Calculated properties

| formula | space group | system | method | result | measured |
|---|---|---|---|---|---|
| calcium peroxide | I4/mmm, tetragonal | - | HSE06 hybrid DFT | theoretical minimum direct band gap 5.05 eV | - |
| Ga2MgGeN4 | Pmn21, orthorhombic | - | r2SCAN meta-GGA | formation energy per atom -0.69 eV atom⁻¹ | - |
| V2FeAg3O8 | C2/c, monoclinic | - | HSE06 hybrid DFT | largest local moment 4.06 μ_B; saturation magnetisation μ_0M_s 0.00 T; energy change from FM to the most stable non-FM ordering -2 meV per magnetic atom | - |
| ZrCaAs2 | I41/amd, tetragonal | - | r2SCAN meta-GGA | calculated density 5.12 g/cc; signed distance to the hull of all other phases (positive above) 71 meV atom⁻¹; crystal binding energy relative to isolated atoms 4.71 eV atom⁻¹; electronic density of states at the Fermi level N(E_F) 0.10 per eV per atom | - |
| Y3TeSe3 | I4132, cubic | - | r2SCAN meta-GGA | magnetic moment per atom 0.00 Bohr magnetons per atom | - |
| Hf3AlC | Cmcm | - | r2SCAN meta-GGA | E_p,mid/E_p,max of the three principal plasma energies 0.59; solar absorptance α_s (flat surface) 50 %; visible light transmittance of a film 10 nm thick 28 %; quasi-static Q_LSPR (−ε_1/ε_2) at 633 nm 0.00; optical reflectance for 633 nm light 48 %; reflectance difference between polarizations at 633 nm 7 points | - |
| GaV2C | P63/mmc, hexagonal | - | phonons alone in r2SCAN, at 300 K | conduction-electron mean free path at room temperature calculated with r2SCAN plus any correction for spin-orbit interaction 5.8 nm; phonon contribution to the electrical resistivity at room temperature 21.81 micro-ohm cm | - |
| GaPtCa | Pnma, orthorhombic | - | r2SCAN meta-GGA | calculated density 8.52 g/cc; signed distance to the hull of all other phases (positive above) -25 meV atom⁻¹; crystal binding energy relative to isolated atoms 4.52 eV atom⁻¹; electronic density of states at the Fermi level N(E_F) 0.55 per eV per atom | - |
| Y3Ni4Zn2 | Amm2 | compare: mixture | LDA against the same mixture relaxed again | LDA energy relative to the mixture of competing phases 48 meV atom⁻¹ | - |
| TiLiSe2 | P-3m1, trigonal | - | DFT-LDA | formation energy per atom -1.30 eV atom⁻¹ | - |
| PdHgP2O7 | C2/c, monoclinic | - | HSE06 hybrid DFT | theoretical energy band gap 3.40 eV | - |
| BiLi7O6 | R3, rhombohedral | - | r2SCANh | theoretical minimum direct band gap 3.84 eV; calculated density 4.35 g/cc; signed distance to the hull of all other phases (positive above) 17 meV atom⁻¹ | - |
| AlGa3Sc3 | Cmcm, orthorhombic | - | r2SCAN meta-GGA | calculated density 4.60 g/cc; signed distance to the hull of all other phases (positive above) 51 meV atom⁻¹; crystal binding energy relative to isolated atoms 4.07 eV atom⁻¹; electronic density of states at the Fermi level N(E_F) 0.52 per eV per atom | - |
| 4H-zinc sulfide | P63mc, hexagonal | - | PBEsol, with HSE06's band energies | weighted electron mobility μ(m*_DOS/m_e)^(3/2) 43 cm² V⁻¹ s⁻¹; mobility of electrons parallel to the crystallographic c axis 490 cm² V⁻¹ s⁻¹ | - |
| MnMgF5 | P-1, triclinic | - | r2SCAN+U, with HSE06's ε∞ | ε(0) 5.7 | - |
| Sr2NiWO6 | I4/m | - | r2SCAN meta-GGA | calculated density 6.98 g/cc; signed distance to the hull of all other phases (positive above) -36 meV atom⁻¹; crystal binding energy relative to isolated atoms 5.95 eV atom⁻¹ | Sr2NiWO6 (tetragonal double perovskite, I4/m): density = 6.97 g/cm³ (powder, nanostructure, 292 K, X-ray density, nanocrystalline, 49 nm crystallites, XRD Rietveld refinement) |